{"formula": "Ni3Cu3S8", "sg": "R-3m", "case": "Li substituting for Cu (6-fold site), 1 in 6", "xc": "WC", "remark": "doubtful: it includes the strain energy of another functional's geometry", "substitutional energy [eV]": -0.9}
{"formula": "Nb1 Pd1 Si1", "sg": "Pnma", "case": "point defect Ni_Pd, 1 in 8", "xc": "PET-OMat-S (machine-learned potential)", "substitutional energy [eV]": 0.1}
{"formula": "Ni1 Rh2 Ti1", "sg": "P4/mmm", "case": "point defect Cu_Ni, 1 in 8", "xc": "HSE", "substitutional energy [eV]": 0.2}
{"formula": "As5 Ga8 P1 Sb2", "sg": "Pmm2", "case": "point defect Ge_As (site 2 of 3), 1 in 10", "xc": "LDA", "remark": "doubtful: it includes the strain energy of another functional's geometry", "substitutional energy [eV]": 1.0}
{"formula": "Cu1 Ni4 Ta1", "sg": "F4̄3m", "case": "point defect Pd_Ni, 1 in 16", "xc": "AM05", "remark": "doubtful: it includes the strain energy of another functional's geometry", "substitutional energy [eV]": 0.5}
{"formula": "Mg4Ta3TiN8", "sg": "R-3m", "case": "O substituting for N (next to 3 Mg, 2 Ta and 1 Ti), 1 in 16", "xc": "r2SCAN+D3(BJ)", "substitutional energy [eV]": -2.0}
{"formula": "As2 Cu9 S12 Sb1", "sg": "I4̄2m", "case": "point defect P_As, 1 in 4", "xc": "PET-OMat-S (machine-learned potential)", "substitutional energy [eV]": -0.4}
{"formula": "Ag3 As1 Se4", "sg": "P4̄3m", "case": "point defect Si_As, 1 in 4", "xc": "GGA-PBEsol", "substitutional energy [eV]": -1.2}
{"formula": "rhombohedral LaAlO3", "sg": "R-3c", "case": "Hg substituting for Al, 1 in 14", "xc": "r²SCAN", "remark": "doubtful", "substitutional energy [eV]": 11.5}
{"formula": "Pb2STe", "sg": "P1", "case": "P substituting for S (site 2 of 3), 1 in 6", "xc": "GGA-PBEsol", "substitutional energy [eV]": 1.6}
{"formula": "α-Mg₃N₂", "case": "point defect Ge_N (site 2 of 2), 1 in 16", "xc": "PET-OMat-S (machine-learned potential)", "substitutional energy [eV]": 4.9}
{"formula": "Cu2CdGeTe4", "sg": "I-42m", "case": "Ti substituting for Cd, 1 in 5", "xc": "vdW-DF2", "remark": "doubtful: it includes the strain energy of another functional's geometry", "substitutional energy [eV]": -0.4}
{"formula": "As1 B1 Ba2 Pd6", "sg": "R3̄m", "case": "point defect F_B, 1 in 4", "xc": "SevenNet-0 (machine-learned potential)", "substitutional energy [eV]": -0.6}
{"formula": "Cl1 Cu1 H3 N1", "sg": "I2₁3", "case": "point defect S_Cl, 1 in 8", "xc": "HSE", "substitutional energy [eV]": 2.4}
{"formula": "Se6 Ta1 Te2 W3", "sg": "P6̄m2", "case": "point defect Nb_W (next to 3 Se and 3 Te), 1 in 9", "xc": "r²SCAN", "remark": "doubtful: it includes the strain energy of another functional's geometry", "substitutional energy [eV]": -1.1}
{"formula": "ferroelectric LiNbO₃", "case": "point defect Se_Nb, 1 in 8", "xc": "r²SCAN", "substitutional energy [eV]": 9.1}
{"formula": "La1 Mg9 Y2", "sg": "R3̄m", "case": "point defect Sr_La, 1 in 4", "xc": "PET-MAD-S 1.6 (machine-learned potential)", "substitutional energy [eV]": 0.2}
{"formula": "Ir1 Nb2 Pd1 Si2", "sg": "Pmc2₁", "case": "point defect As_Si (site 1 of 2), 1 in 8", "xc": "r²SCAN", "substitutional energy [eV]": 0.9}
{"formula": "Ag4HgGe2S7", "sg": "Cc", "case": "Si substituting for Ge (site 1 of 2), 1 in 4", "xc": "GGA-PBEsol", "substitutional energy [eV]": -0.9}
{"formula": "Ge1 La1 Pd2 Sb1", "sg": "Cmme", "case": "point defect Sn_Ge, 1 in 6", "xc": "vdW-DF-C09", "remark": "doubtful: it includes the strain energy of another functional's geometry", "substitutional energy [eV]": 0.2}
{"formula": "Cd3 S3 Se1 Zn1", "sg": "Amm2", "case": "point defect Hg_Cd (next to 2 S and 2 Se), 1 in 12", "xc": "r²SCAN", "substitutional energy [eV]": 1.1}
{"formula": "MgZnO2", "sg": "C222", "case": "Al substituting for Zn (site 2 of 2), 1 in 12", "xc": "HSE", "remark": "doubtful: it includes the strain energy of another functional's geometry", "substitutional energy [eV]": -2.2}
{"formula": "AgIn2AsS2", "sg": "I-4m2", "case": "Se substituting for As, 1 in 5", "xc": "PBEsol+D3(BJ)", "remark": "doubtful: it includes the strain energy of another functional's geometry", "substitutional energy [eV]": -0.1}
{"formula": "As2 Ga1 In3 P2", "sg": "R3m", "case": "point defect Sb_P (site 1 of 4), 1 in 12", "xc": "SCAN+rVV10", "remark": "doubtful: it includes the strain energy of another functional's geometry", "substitutional energy [eV]": 0.7}
{"formula": "MgAg2SiS4", "sg": "I-42m", "case": "Ga substituting for Si, 1 in 4", "xc": "MS-PBEl", "remark": "doubtful: it includes the strain energy of another functional's geometry", "substitutional energy [eV]": 0.8}
{"formula": "C2 Li1 O6 Sc1", "sg": "R3̄", "case": "point defect B_C, 1 in 8", "xc": "r²SCAN", "substitutional energy [eV]": -0.5}
{"formula": "alpha-Cu₃V₂O₈", "case": "point defect Te_V, 1 in 4", "xc": "r²SCAN", "remark": "doubtful: two programs disagree under PBEsol", "substitutional energy [eV]": 6.5}
{"formula": "Ge3 Si1", "sg": "Pmm2", "case": "point defect As_Ge (next to 4 Ge), 1 in 24", "xc": "GGA-PBEsol", "substitutional energy [eV]": 0.4}
{"formula": "Pb3 S4 Sr1", "sg": "Cmmm", "case": "point defect P_S (next to 5 Pb and 1 Sr), 1 in 16", "xc": "vdW-DF2", "remark": "doubtful: it includes the strain energy of another functional's geometry", "substitutional energy [eV]": 2.7}
{"formula": "Ag1 Ba1 La1 S3", "sg": "Cmcm", "case": "point defect Se_S (5-fold site), 1 in 18", "xc": "r²SCAN", "substitutional energy [eV]": 0.2}
{"formula": "MgGa2", "sg": "I4/mmm", "case": "Zn substituting for Mg, 1 in 9", "xc": "HSE", "substitutional energy [eV]": 0.3}
{"formula": "K2Na2SeTe", "sg": "P4mm", "case": "Ag substituting for Na, 1 in 8", "xc": "BEEF-vdW", "substitutional energy [eV]": 1.2}